When trigonal LaYScTl₉ [P3m1] is calculated with PW91, the D(E) averaged from about 0.4 eV below to about 0.4 eV above E_F is 0.543 states/eV per atom.
We ran DFT (PBE) on a neutral Sc monovacancy (VSc) (site 4 of 4) in monoclinic Sc₅Ta₅Ge₆ [Pm] (supercell of 32 atoms) and found that its D(E) averaged from about 0.4 eV below to about 0.4 eV above E_F is 0.615 states/eV per atom.
We ran revPBE on monoclinic In₂Ga₂P₃Bi [Cm] and found that its D(E) averaged from about 0.4 eV below to about 0.4 eV above E_F is 0.092 states/eV per atom.
When a neutral C monovacancy (VC) in rhombohedral TiC [R-3m] (32-atom simulation cell, +3% equibiaxial strain parallel to (111)) is calculated with DFT (PBEsol), the D(E) averaged from about 0.4 eV below to about 0.4 eV above E_F is 0.246 states/eV per atom.